DFT results

- WMoS2Se2 (#6): rev-vdW-DF2 hole effective mass (harmonic mean over directions) 0.779 m_e